third intermediate in the aqueous cleavage of the V-O bond of VO(OH)2-OVO(OH)2 (a cluster model of V2O5) by H2O2 (keeping its O-O bond), 3 further explicit waters, etchant at 1 mol/L, a path on which the metal first binds the new group; at this point: with the bond whole and a new group other than water on the metal by ωB97M-V/SMD//B3LYP-D4 -> V-O Wiberg bond order (bond to the leaving group) 0.88